DFT results

HSE06 at r²SCAN's lattice gives a vacancy of Sb next to interstitial H in zinc-blende GaSb (space group F-43m) (charge 0, Cs symmetry) a bond length H-Ga (at the defect, 64-site cell, one k-point) of 1.574 Å.